Computed values

When Ta₃IrRu₃Al (I4mm, No. 107) is calculated with DFT (r2SCAN), the E_f is -0.57 eV per atom. We ran DFT (r2SCAN) on Ta3Nb5 (P4/mmm) and found that its cell volume per atom is 18.0 Å3/atom. When Hf3Zr2Nb2N7 (R3m) is calculated with DFT (PBEsol), the DOS within ~0.4 eV of EF is 0.343 states/eV per atom. We ran optB88-vdW on a neutral selenium monovacancy (site 1 of 3) in TaW₃S₅Se₃ (P1, No. 1) (24-site supercell) and found that its DOS within ~0.4 eV of EF is 0.330 states/eV per atom.